First-principles data

Task: estimate the DFT-r2SCAN result for tetragonal Li₂KICl₂ in I4̄2m (same cell size and shape as Li₂TlICl₂) (remark: doubtful).
Answer: hole effective mass (harmonic mean over directions) 2.082 m_e

Q: What does DFT-r2SCAN give for monoclinic BeCd₂SSe₂ in Cm?
A: The hole effective mass (harmonic mean over directions) is 0.365 m_e, the polycrystalline shear modulus in the Voigt-Reuss-Hill approximation is 23.72 GPa, the E_VRH is 63.07 GPa, the Poisson's ratio (Hill) is 0.329 and the longitudinal wave velocity of the polycrystalline aggregate is 4.300 km/s.

Q: What does DFT-r2SCAN give for MnNi5Al in P4/mmm (remark: not the ground state; doubtful)?
A: The volume per atom is 12.1 Å³ per atom.

Task: estimate the PET-OMat-S (machine-learned potential) result for ZrSn2 in I41/amd.
Answer: elastic modulus C44 37.31 GPa, Poisson's ratio (Hill) 0.290, longitudinal wave velocity of the polycrystalline aggregate 4.064 km/s, transverse elastic wave velocity in the polycrystal 2.211 km/s and θD from elastic constants 255.3 K